{"formula": "Sr₂AgO₂Br", "sg": "R3̄m, no. 166", "case": "Pb atom occupying an Ag lattice site (PbAg), substituted fraction x = 1/4", "xc": "LAK", "net spin moment of the cell [μB]": 1, "largest spin moment on one atom [μB]": 0.372}
{"formula": "Li₂AgMnCl₆", "sg": "P1, no. 1", "case": "neutral interstitial Cl (Clᵢ), pure-element reservoirs, 30-atom supercell", "xc": "r2SCAN+rVV10", "remark": "doubtful: it includes the strain energy of another functional's geometry", "formation energy [eV]": 1.37}
{"formula": "Ta₃WSe₈", "case": "neutral vacancy on the Ta sublattice (VTa) (site 1 of 3) in a sheet, 36 atoms/cell", "xc": "hybrid DFT (HSE06)", "density of states within about 0.4 eV of the Fermi level [states/eV per atom]": 0.325}
{"formula": "Fr2SnI4", "sg": "I4/mmm", "case": "(100) surface, 15.3 Å film", "xc": "hybrid DFT (HSE06)", "electron affinity [eV]": 3.24}
{"formula": "Zn₂STe", "sg": "I4̄2d, no. 122", "xc": "hybrid DFT (HSE06)", "formation energy [eV/atom]": -0.74}
{"formula": "FePtNi", "sg": "P4mm", "case": "neutral Fe-on-Pt antisite (next to 5 Ni and 8 Pt), 24-atom cell", "xc": "DFT (r2SCAN)", "density of states within about 0.4 eV of the Fermi level [states/eV per atom]": 0.811, "spin polarisation near the Fermi level [%]": -63.05, "net spin moment of the cell [μB]": 35.31, "largest spin moment on one atom [μB]": 3.405}
{"formula": "V₃Cr₂", "sg": "I4/mmm, no. 139", "xc": "optB86b-vdW", "density of states within about 0.2 eV of the Fermi level [states/eV per atom]": 1.179}
{"formula": "AuCuInSn₃", "sg": "P3m1, no. 156", "case": "As atom occupying a Sn lattice site (AsSn) (site 4 of 6), substituted fraction x = 1/18", "xc": "optPBE-vdW", "density of states within about 0.4 eV of the Fermi level [states/eV per atom]": 0.404}
{"formula": "Sc₃InAl₄N₈", "sg": "Pm, no. 6", "case": "O atom occupying a N lattice site (ON) (site 3 of 8), with 4.17% oxygen", "xc": "DFT (r2SCAN)", "calculated widest gap near the Fermi level [eV]": 2.010, "calculated gap between filled and empty levels [eV]": 0.154}
{"formula": "rutile-type RuO₂(100)", "case": "4.5 Å thick film", "lab value": "RuO2 (P42/mnm): work function = 5 eV (approximate, electrode)", "xc": "DFT (r2SCAN)", "work function [eV]": 5.53}
{"formula": "V₂Al₃(001)", "sg": "P4₁32, no. 213", "case": "8.3 Å thick film", "xc": "HSEsol", "remark": "doubtful: it includes the strain energy of another functional's geometry", "surface energy [J/m2]": 1.93}
{"formula": "TaWMo₃", "sg": "I4mm, no. 107", "xc": "DFT (r2SCAN)", "formation energy [eV/atom]": -0.12}